| compound | symmetry | system | functional | result |
|---|---|---|---|---|
| Y3ZrIr8 | Cm | - | DFT (PBEsol) | lattice parameter a 9.130 Å; b 5.271 Å; length of lattice vector c 9.133 Å |
| Y2Fe3Al(10-10) slab | P6_3/mmc | film thickness 4.5 Å | PBEsol+SOC | N(E) within ~0.2 eV of EF 1.078 states/eV per atom; largest local magnetic moment (spin contribution) 2.429 μB; magnitude of the largest atomic orbital magnetic moment 0.074 μB |